First-principles data

Q: What does HSE06 hybrid DFT give for Li5InF8 [I-4m2, tetragonal]?
A: The CBM effective mass is 0.77 m₀.

Q: What does r2SCAN meta-GGA give for ordered Ga0.2Al0.8Sb [I-4, tetragonal] (remark: doubtful)?
A: The CBM effective mass is 0.29 m₀.

Task: estimate the AM05 result for CaSiF6 [Fm-3m, cubic].
Answer: CBM effective mass 0.62 m₀

Q: What does TASK give for ordered Ga0.75Al0.25Sb0.75As0.25 [Cm, monoclinic]?
A: The CBM effective mass is 0.06 m₀.

Q: What does r2SCAN meta-GGA give for ScIn2N3 [P-3m1, trigonal]?
A: The CBM effective mass is 0.17 m₀.

Task: estimate the GLLB-SC result for ZnHfN2 [I-42d, tetragonal].
Answer: CBM effective mass 0.48 m₀

Q: What does GGA-PBEsol give for ordered Ga2Si0.5Ge0.5Se [I-4, tetragonal]?
A: The CBM effective mass is 0.05 m₀.

Task: estimate the r2SCAN+D3(BJ) result for ZrPt2S2Se4 [Cm, monoclinic].
Answer: CBM effective mass 0.43 m₀

Q: What does GLLB-SC give for B6As5N [P31m, trigonal]?
A: The CBM effective mass is 0.32 m₀.

Task: estimate the TASK result for ZnAlGaSe2STe [P1, triclinic].
Answer: CBM effective mass 0.48 m₀

Task: estimate the WC result for LiK2BiF6 [R-3, rhombohedral].
Answer: CBM effective mass 1.72 m₀

Q: What does SG4 give for YScInN3 [P3m1, trigonal]?
A: The CBM effective mass is 0.46 m₀.

Q: What does WC give for Ba2MgB2S6 [C2/m]?
A: The CBM effective mass is 0.62 m₀.

Q: What does r2SCAN+rVV10+SOC give for BaBi2S4 [R-3m]?
A: The CBM effective mass is 0.32 m₀.

Q: What does r2SCAN meta-GGA give for ordered In0.2Al0.8P0.2As0.8 [R3m, rhombohedral]?
A: The CBM effective mass is 0.34 m₀.

Q: What does r2SCAN meta-GGA give for InB3N4 [P-43m, cubic]?
A: The CBM effective mass is 0.82 m₀.

Q: What does r2SCAN meta-GGA give for CsRb2Au3Sb2 [R-3m, rhombohedral]?
A: The CBM effective mass is 0.34 m₀.

Task: estimate the r2SCAN meta-GGA result for Al6P2AsSb3 [P3m1, trigonal].
Answer: CBM effective mass 0.38 m₀

Q: What does DFT-LDA give for MgBiSbF8 [Cm, monoclinic]?
A: The CBM effective mass is 1.63 m₀.

Task: estimate the TASK result for MgCdSi2P4 [I-4].
Answer: CBM effective mass 0.38 m₀

Task: estimate the r2SCAN meta-GGA result for ordered NaBeP0.5As0.5 [P-6m2, hexagonal].
Answer: CBM effective mass 0.55 m₀

Task: estimate the r2SCAN meta-GGA result for Ag3AuSe2 [R32, rhombohedral].
Answer: CBM effective mass 0.41 m₀

Task: estimate the HSE06 hybrid DFT result for In3Al2P2As3 [R3m].
Answer: CBM effective mass 0.09 m₀

Q: What does GGA-PBEsol give for CuSc3As2Te2 [P-4m2]?
A: The CBM effective mass is 1.67 m₀.

Task: estimate the GGA-PBEsol result for SrAl2Te4 [P4/nbm, tetragonal].
Answer: CBM effective mass 0.26 m₀

Q: What does r2SCAN meta-GGA give for Al3PAs2 [Cmc2_1, orthorhombic] (remark: doubtful)?
A: The CBM effective mass is 0.31 m₀.

Task: estimate the mBEEF result for ordered BaTe0.5SeS0.5 [P1, triclinic] (remark: doubtful: the gap is so narrow that the bands may be inverted).
Answer: CBM effective mass 0.03 m₀

Task: estimate the r2SCAN meta-GGA result for Fr2K2OBrCl [I4mm, tetragonal].
Answer: CBM effective mass 0.36 m₀

Q: What does LMBJ give for Zn2GaBiO6 [R3, rhombohedral]?
A: The CBM effective mass is 0.35 m₀.

Task: estimate the GGA-PBEsol result for Mg2LaTaO6 [R-3, rhombohedral] (remark: doubtful).
Answer: CBM effective mass 1.05 m₀

Q: What does r2SCAN meta-GGA give for CdHgZnSe3 [Cm]?
A: The CBM effective mass is 0.06 m₀.

Task: estimate the r2SCAN meta-GGA result for ordered LiAlTe0.5Se1.5 [C2, monoclinic].
Answer: CBM effective mass 0.37 m₀